First-principles data

crystal & symmetry & case & measured & theory & remark & result \\
\hline
cubic potassium niobium oxide & - & +1.5% equibiaxial strain in (001) & unstrained KNbO3 (cubic, Pm-3m): highest zone-centre phonon = 815 cm⁻¹ (1180 K, LO3 mode, IR reflectance) & DFT (PBEsol) & without LO-TO splitting & ω$_{max}$(Γ) 487 cm-1 \\
Pb3 Se1 Te4 Zn2 & No. 12 & -0.8% strain applied along the [100] axis & - & r2SCAN meta-GGA & - & strain-induced change in total energy 0.074 meV/atom; uniaxial normal stress (compression negative) -0.090 GPa \\
Fe1 O6 Te1 Y1 & No. 163 & - & - & r2SCAN meta-GGA & - & max. atomic spin moment m$_s$ 4.150 μB \\
Al2 Ba1 Hf1 O6 & No. 11 & - & - & DFT (PBEsol) & - & D$_{calc}$ 5.651 g/cc; mean nearest-neighbour (NN) spacing 1.869 Å; a 5.311 Å; lattice constant b 9.595 Å; unit-cell parameter c 5.371 Å; lattice angle β of the conventional cell 90.18 ° \\